Computed values

We ran r²SCAN on LaYRu₄Si₄ [P4/nmm, no. 129] and found that its average energy of a set of vacancies is 2.99 eV. When TaMoO4 [I41md] is calculated with HSE06, the computed minimum direct band gap is 1.76 eV and the ρ is 7.98 g cm⁻³. As measured, SnTe (Fm-3m) has a cohesive energy of 568 kJ/mol (heats of formation). As measured, SnTe (cubic, Fm-3m) has a density of 6.45 g/cm³. When SnTe [I4/m] is calculated with r2SCAN+rVV10, the ρ is 6.03 g cm⁻³, the decomposition energy (negative if stable) is 58 meV/atom and the atomization energy per atom is 3.21 eV per atom. We ran r²SCAN on MgSc₅Nb₆O₂₄ [P1̄, no. 2] and found that its bulk modulus is 166 GPa. We ran r2SCAN+rVV10 on RaLa₃Ga₄ [Pmmn, no. 59] and found that its ΔE_f is -0.58 eV per atom. We ran r²SCAN on the (110) surface of Pb2PtHfSn2O12 [P2/c] and found that its surface energy σ is 1.21 J m⁻². We ran r2SCAN+U on the (210) surface of Ni₄Ta₇VO₂₄ [P1, no. 1] and found that its surface energy σ is 1.20 J m⁻². When cesium aluminate [C2/c, no. 15] is calculated with HSE06, the computed bandgap is 5.41 eV.